With RPBE//rev-vdW-DF2, we obtain for SiCl2I2 adsorbed on Si-terminated NiSi2(111) (remark: the same calculation in rev-vdW-DF2 missed its lab check) an adsorption energy, with more negative values meaning stronger binding of 0.30 eV and a formation energy w.r.t. HCl(g) + SiH4(g) + HI(g) + H2(g) of -2.19 eV.
With ωB97M-V/SMD//B3LYP-D4, we obtain for Si–C scission (cluster: SiF3-CH3, model for: low-k OSG, etchant: aq. HF2⁻) (associative pathway, 2 additional explicit waters, etchant concentration 1 mol/L) (remark: this method missed its lab check; in ωB97M-V/SMD it lies below a neighboring minimum, so is no barrier from that side) a relative Gibbs energy of TS2 (Si-F formation and H transfer, 25 °C, separated reactants = 0) of 37.4 kJ/mol.
Calculations on the reaction cyclo[CCH(O)CH2CH2CCHCH2CH2]* → cyclo[CCH(O)CH2CH2CCHCH2CH]* + H* on Rh(211) with rev-vdW-DF2 (remark: this method missed its lab check) yield an E_TS − E_IS, with the adsorbed reactant as initial state of 0.23 eV.
Calculations on an In atom (bonded to 5 O; 3.98 Å from the defect) at an O vacancy (charge 0; the missing O was bonded to 1 In, 1 Ga and 2 Zn; nearest metals In at 1.6 Å, Zn at 1.8 Å, Ga at 2.3 Å, Zn at 2.8 Å and Ga at 3.4 Å) in melt-quenched amorphous InGaZnO4 (quench rate 270 K/ps) with r²SCAN (remark: such values missed their lab check, which had only other elements; a learned potential made the glass) yield a ¹¹⁵In nuclear quadrupole coupling constant (C_Q) of 233 MHz and a η_Q of 0.39.
With HSE06-D3//r2SCAN+rVV10, we obtain for SiH2(NEt2)2 adsorbed on bare α-Al2O3(0001) (non-dissociative adsorption, θ = 0.73 nm⁻²) (remark: not checked against measurements; partly dissociated, with a bond stretched by over 18%) an E_ad (negative values indicate attraction to the surface) of -3.61 eV.
With rev-vdW-DF2, we obtain for the H-transfer step from adsorbed CH2CC to the Ru(10-15) surface, CH2CC* → CHCC* + H* (remark: this method missed its lab check) an E_TS − E_IS, with the adsorbed reactant as initial state of 0.85 eV.
Calculations on interstitial W in monoclinic HfO2 (P21/c) (charge -1, spin 1/2, about C1 symmetry, nucleus: O with 4 Hf at 2.15 to 2.30 Å and 1 W at 2.28 Å, 2.28 Å from the atom with the most spin) with DD-PBE0 on HSE06 geometries yield an isotropic ¹⁷O hyperfine constant A_iso of -6.60 MHz, an anisotropic ¹⁷O hyperfine coupling constant b (A∥ = a + 2b) of -1.57 MHz, a quadrupolar coupling constant χ of oxygen-17 of -2.15 MHz and an integrated spin magnetization in the atom's Voronoi volume of 0.028 electrons.
With ωB97M-V//ωB97X-D3(BJ), we obtain for the dipolar dissociation (DD) channel e⁻ + SO2F → F⁻ + [SO2]⁺ + e⁻ (gas phase) (remark: not checked against measurements) a thermochemical reaction threshold ΔE(0 K) of 10.81 eV.
With rev-vdW-DF2, we obtain for Mo substituting for one Si atom at a depth of 1.5 Å in Si-terminated IrSi(011) (axis convention b < a < c) (remark: a whole plane shifted sideways, so it may depend on the slab's size) a perpendicular height of molybdenum measured from the outermost atoms of the clean surface of -1.58 angstrom, a deviation of the molybdenum atom from the regular lattice position of 0.44 angstrom, a minimum Mo–Ir interatomic distance of 2.44 angstrom, a minimum Mo–Si interatomic distance of 2.72 angstrom, a Bader effective charge of Mo of 1.03 e and a maximum host-atom displacement Δr_max of 0.49 angstrom.
With GGA-PBEsol, we obtain for random substitution of nitrogen by carbon in tetragonal W2N (I4_1/amd) (N-site fraction 9%, overall site fraction 3.1/100) a d_min(C–C) of 2.95 angstrom, a d_min(C–N) of 2.88 angstrom, a d_min(C–W) of 2.09 angstrom, a d_min(N–N) of 2.80 angstrom, a d_min(N–W) of 2.09 angstrom and a d_min(W–W) of 2.69 angstrom.
With RPBE//r2SCAN+rVV10, we obtain for initially bare Si(100), with buckled dimers (p(2×2)), after adsorbing 13.5 Cl per nm² (1.18 nm² cell) (remark: a rebuilt layer, which a real surface needn't reach; r2SCAN+rVV10 missed its lab check on level shifts) a change in vacuum level on surface modification, aligned to the potential in the slab interior of 0.71 eV.
With HSE, we obtain for an interstitial carbon atom in monoclinic Ga2O3 (overall spin moment 0 μB when the defect charge is +2, 1 μB when it is +1) (remark: one charge is never the lowest (negative U); the host also self-traps holes; such barriers missed their lab check, and real ones can be far lower) a classical barrier for hole capture at charge state +1 (configuration-coordinate diagram) of 1.00 eV.
With r2SCAN+rVV10, we obtain for the reaction O-H* + Ru(acac)3 → O-Ru(acac)2* + Hacac (Ru(acac)3 = tris(acetylacetonato)ruthenium) at a full inhibitor layer of bis(dimethylamino)dimethylsilane (bound by SiMe2(NMe2)2 + H* → SiC4H12N* + C2H7N; 0.7 per nm²) on SiOCH, modeled as methylated amorphous SiO2 with 2.8 Si-CH3 and 1.4 OH per nm² (in-plane cell area 1.45 nm²) (remark: not checked against measurements; one patch of a glass that a learned potential made; the slab may have a lower form) a transition-state energy relative to the separated reactants of 1.46 eV, an energy change of reaction from isolated reactants to adsorbed products of 1.00 eV and an energy of the separated products relative to the separated reactants of 1.52 eV.
Calculations on the second transition state in the aqueous oxidation of the Si-Si bond of Si(SiH3)(CH3)(OH)-SiH3 (a cluster model of silicon with carbon) by peracetic acid (3 further explicit waters, etchant at 1 mol/L, multistep oxidation; at this point: Si-O forms, Si-Si breaks, O-O breaks and H transfer) with ωB97M-V/SMD//B3LYP-D4 yield a Wiberg index of the scissile Si–Si bond to the leaving group of 0.72, an IAO atomic charge at the Si centre of 0.97 e and an IAO atomic charge on the departing Si atom of 0.41 e.
With r2SCAN-D4//ωB97X-D3(BJ), we obtain for the gas-phase dissociative electron attachment e⁻ + SiMe(vinyl) → SiMe + C2H3⁻ (remark: not checked against measurements) a thermochemical reaction threshold ΔE(0 K) of 2.92 eV.
Calculations on an interstitial nitrogen atom in cubic RhAl (Pm-3m) with RPBE + defect scattering theory (remark: not checked against measurements; another form has nearly the same energy) yield a specific residual resistivity (dilute limit) of 35.4 μΩ cm per at.%.